DFT results

boron nitride (space group P-6m2, #187) | r²SCAN+rVV10 | r.m.s. amplitude of thermal vibration of B along the c-axis at T = 298 K: 0.117 Å | rms vibrational amplitude of boron in a direction perpendicular to c at 298 K: 0.052 Å | r.m.s. amplitude of thermal vibration of N along the c-axis at T = 298 K: 0.128 Å | rms vibrational amplitude of nitrogen in a direction perpendicular to c at 298 K: 0.049 Å
Ba(N3)2 (space group P21/m) | r²SCAN | E_above_hull: 65 meV atom⁻¹ | atomization energy per atom: 4.63 eV/atom | ρ: 3.23 g/cm³; vs experiment: density = 3.22 g/cm³
orthorhombic strontium hafnate (space group Pnma, #62) | r²SCAN | dE_g/dT at 300 K: -0.68 meV/K | zero-point renormalisation (ZPR) of E_g: -644 meV | total bandgap shift (zero-point + thermal) at 300 K: -760 meV | band gap shift ΔE_g at 300 K relative to 0 K: -116 meV | average electronic dielectric constant: 4.10
barium platinate (space group P63mc, #186), at 300 K | r²SCAN | frequency at 50% cumulative lattice thermal conductivity: 158 cm^-1 | frequency at 90% cumulative lattice thermal conductivity: 305 cm^-1